Calculated properties

Q: What does DFT (r2SCAN) give for wurtzite indium monoarsenide (+2% uniaxial strain along [11-20])?
A: The mean ε_trans is -0.546 %.